DFT results

## isolated neutral K–Br atom pair, for the lowest state found, signed by the polarity of the bromine end
scalar-relativistic r2SCAN results
dipole moment (0.5 Å apart): -1.49 D
dipole moment (0.6 Å apart): -1.19 D
dipole moment (0.7 Å apart): -1.74 D
dipole moment (0.8 Å apart): -1.50 D
dipole moment (0.9 Å apart): -1.36 D
dipole moment (1 Å apart): 0.31 D

## gaseous AlCl2(NEt2), name: dichloro(diethylamido)aluminium
ωB97M-V without VV10//ωB97X-D3(BJ) results
dipole moment: 2.44 D